Q: What does PBEsol give for ScZn2Ga2 (space group I4/mmm)?
A: The density of states within about 0.4 eV of the Fermi energy is 0.263 states/eV per atom.

Task: estimate the LDA result for W on the Cr site in MoCr4Pt (space group F-43m) (1 in 16).
Answer: density of states within about 0.4 eV of the Fermi energy 0.930 states/eV per atom

Q: What does PBEsol give for Sn on the Al site (11-fold site) in delta-Al3Ni2 (1 in 18)?
A: The density of states within about 0.4 eV of the Fermi energy is 0.273 states/eV per atom.

Task: estimate the HSE06 result for neutral interstitial C in Y4PdS2 (space group Cmcm) (28-atom cell).
Answer: density of states within about 0.4 eV of the Fermi energy 0.462 states/eV per atom